## α-phase Al2O3(0001) surface after hydroxylation, with an areal density of bridging OH of 15.3 nm⁻², reaction O-H* + MnCp2 → O-Mn(C5H5)* + CpH (first ligand exchange), A = 1.37 nm² per surface cell
r²SCAN+rVV10 results
remark: this method missed its lab check on barriers; a higher saddle may lie on the way; a spin crossing wasn't calculated; the saddle covers only a later part of the step
activation energy from the adsorbed state: 0.96 eV
energy of the transition state above the separated reactants: -0.16 eV